Calculated properties

gaseous InH2(NHMe), name: dihydrido(methylamido)indium
functional: ωB97X-D3(BJ)
zero point energy (ZPE): 1.796 eV